Simulation summary

With r²SCAN+SOC, we obtain for NbTi2SiC4 [Pm] (remark: doubtful: it includes the strain energy of another functional's geometry) a ΔHf of -0.22 eV per atom.
With r²SCAN+rVV10, we obtain for VCr7 [I4/mmm] (remark: doubtful: the reference from which the result counts may be unsound) a ΔHf of 0.17 eV per atom.
Calculations on indium gallium arsenide (In3Ga4As7) [R3, #146] with vdW-DF2 yield a calculated HOMO-LUMO gap of 0.000 eV.
Calculations on orthorhombic calcium titanate [Pnma, #62] with DD-RSH-CAM yield a calculated band-gap energy of 4.88 eV. Experimentally, it has a band gap of 3.4 eV.
With SevenNet-0 (machine-learned potential), we obtain for the (11-20) facet of zirconium platinum germanide (ZrPtGe) [P63mc, #186] (8.6 Å slab) a surface energy γ of 1.22 J m-2.
With PET-OMat-S (machine-learned potential), we obtain for CaLa2Cu3 [P4/mmm] a ΔHf of -0.11 eV per atom.
Calculations on a (111) film of La6In2N (about 12 Å thick (on the ordered crystal's own axes)) with PBEsol yield a DOS near EF (about ±0.2 eV) of 1.263 states/eV per atom.
With PBEsol, we obtain for an intermetallic La4RhPd(101) slab [P4/mcc, #124] (9.5 Å slab) a surface energy γ of 0.85 J m-2.
Calculations on calcium manganese selenide (Ca2MnSe3) [Cmcm, #63] with r2SCAN yield a lattice constant a of 4.081 angstrom, a b-axis lattice constant of 13.39 angstrom and a unit-cell edge length c of 11.35 angstrom.
Calculations on an intermetallic CaCu4Zn2(101) slab [I4/mmm, #139] (3.9 Å slab) with SOGGA yield a calculated band-gap energy of 0.00 eV.
With HSE06, we obtain for cesium magnesium chloride (Cs2MgCl4) [I4/mmm, #139] a calculated band-gap energy of 6.19 eV.
Calculations on Te on the S site in Y4SnN2S [P-6m2, #187] (sublattice concentration 1/4) with SOGGA (remark: doubtful: it includes the strain energy of another functional's geometry) yield an energy of substitution of 2.56 eV.
Calculations on intermetallic Pd7Cu5 [C2/m, #12] with HSE06 yield a calculated band-gap energy of 0.00 eV.
With HSE06, we obtain for neutral interstitial N in La8SiGe5 [I-4, #82] (28-atom simulation cell) (remark: doubtful: the average over energy may be far from the value at the Fermi level itself, and can even change the other way) a DOS near EF (about ±0.4 eV) of 0.376 states/eV per atom.
Calculations on neutral interstitial Xe in rubidium potassium yttrium fluoride (Rb2KYF6) [P21/c, #14] (40-atom cell, chemical potentials of the pure elements) with r²SCAN-L (remark: doubtful: it includes the strain energy of another functional's geometry) yield an energy of formation of 1.40 eV.
With SevenNet-0 (machine-learned potential), we obtain for an intermetallic NiAuSn3(100) slab [P21/c, #14] (13.1 Å slab) a surface energy γ of 0.22 J m-2.
Calculations on F substituting for O (next to 2 V) in K2CoV2O7 [P-421m] (1 in 14) with PBEsol+U yield a net spin magnetic moment per cell of 7 μB and a largest on-site spin moment of 2.727 μB.
Calculations on intermetallic Rh4Ni3Sn [I4/mmm, #139] with PBEsol yield a lattice constant a of 3.826 angstrom, a unit-cell edge length c of 14.32 angstrom, a ρ_calc of 11.19 g/cm³, a mean NN distance of 2.570 angstrom and a mean Sn–neighbor distance (12 nearest neighbors) of 2.702 angstrom.
With N12, we obtain for a neutral K interstitial in K2Na2SSe [P4mm] (24-atom cell) a calculated maximum gap around the Fermi energy of 2.117 eV and a calculated HOMO-LUMO gap of 0.000 eV.
Calculations on intermetallic Ta2Ti3Nb4 [Fmmm, #69] with PBEsol yield a volume per atom of 17.2 Å³/atom.
Calculations on K4HClBr2 [P2/m, #10] with HSE06 yield a calculated band-gap energy of 4.82 eV.
Calculations on the (11-20) surface of CsLiTeCl6 [P312] (9.9 Å film) with HSE06 yield a VBM depth below vacuum of 7.11 eV.
With PBEsol, we obtain for an intermetallic La4PdAg3(110) slab [P4/mmm, #123] (10.6 Å slab) (remark: doubtful) a DOS near EF (about ±0.2 eV) of 1.043 states/eV per atom.
With LDA, we obtain for S substituting for P (next to 1 Al, 1 Ga and 2 In) in In3Ga3Al2P8 [Pmm2] (1 in 16) a calculated maximum gap around the Fermi energy of 0.931 eV and a calculated HOMO-LUMO gap of 0.000 eV.
With GAM, we obtain for Nb on the Ni site in L12 Ni3Ge [Pm-3m, #221] (sublattice concentration 1/24) a DOS near EF (about ±0.4 eV) of 0.713 states/eV per atom.
With MACE-MPA-0 (machine-learned potential), we obtain for tantalum molybdenum nitride (TaMoN2) [P-3m1, #164] (remark: without LO-TO splitting) an ω_max(Γ) of 533 cm-1.
Calculations on the neutral F self-interstitial in rubidium sodium ruthenium fluoride (Rb2NaRuF6) [Fm-3m, #225] (30-atom cell, chemical potentials of the pure elements) with LDA (remark: doubtful: it includes the strain energy of another functional's geometry) yield an energy of formation of -2.07 eV.
With PET-MAD-S 1.6 (machine-learned potential), we obtain for intermetallic Rh12TiAl3 [Fmm2, #42] a volume per atom of 13.8 Å³/atom.
With LDA, we obtain for intermetallic MnNiCd6 [P4/mmm, #123] a DOS near EF (about ±0.4 eV) of 0.461 states/eV per atom, a degree of spin polarisation around EF of -22.26 % and a largest on-site spin moment of 3.507 μB.
Calculations on a neutral Pd vacancy (site 3 of 3) in intermetallic Lu3Pd4 [R-3, #148] (28-atom host supercell, Lu-rich regime) with PET-OMAD-S (machine-learned potential) yield an energy of formation of -0.04 eV.
With HSE06, we obtain for a neutral Co antisite on the Ru site in lanthanum ruthenium cobalt boride (LaRuCoB2) [I-4m2, #119] (25-atom cell, chemical potentials of the pure elements) (remark: doubtful: it includes the strain energy of another functional's geometry) an energy of formation of 0.93 eV.
Calculations on the (110) surface of NaCdAs [F-43m] (13.8 Å film) with r²SCAN+rVV10 yield a VBM depth below vacuum of 3.75 eV.